Simulation summary

With GGA-PBEsol, we obtain for As substituting for P in Ga2PSb [I-42d] (1 in 10) a theoretical widest gap near the Fermi level of 0.719 eV and a theoretical gap between filled and empty levels of 0.719 eV.
Calculations on B substituting for Si (site 1 of 3) in Sn2Si3 [I-4m2] (8.33% B) with HSE06 hybrid DFT yield a theoretical widest gap near the Fermi level of 0.289 eV and a theoretical gap between filled and empty levels of 0.000 eV.
Calculations on Ca$_{6}$PtO$_{8}$ [#225] with HSE06 hybrid DFT yield a theoretical widest gap near the Fermi level of 3.640 eV and a theoretical gap between filled and empty levels of 3.640 eV.
Calculations on N$_\text{O}$ (site 2 of 2) in LiC$_{2}$HO$_{2}$ [#2] (substituted fraction x = 1/16) with GGA-PBEsol (remark: doubtful: the cell isn't fully relaxed) yield a theoretical widest gap near the Fermi level of 1.661 eV and a theoretical gap between filled and empty levels of 1.661 eV.